compound  symmetry  system  theory  palladium–silicon distance for the 3 closest silicon neighbors [Å]  force constant k of the Pd–Si stretch (3 nearest Si atoms) [eV/Å²]  d(Pd–Si) for the 4th nearest Si atom [Å]  k_stretch(Pd–Si) for the 4th nearest Si [eV/Å²]
4H-carborundum  P63mc  Pd_C center, 4H polytype, +2 charge state at the carbon h site  r²SCAN  2.22  13.9  2.24  13.1